First-principles data

Formula; Space group; Functional; Remark; Mixing energy relative to InGaO3 and AlGaO3 in the P63/mmc structure [meV/atom]
AlInGa2O6; P-3m1; MS2; doubtful: it includes the strain energy of another functional's geometry; 25.05
Al3InGa4O12; P-3m1; MACE-MPA-0 (machine-learned potential); doubtful: the cell and its end members may not have kept one structure; 25.11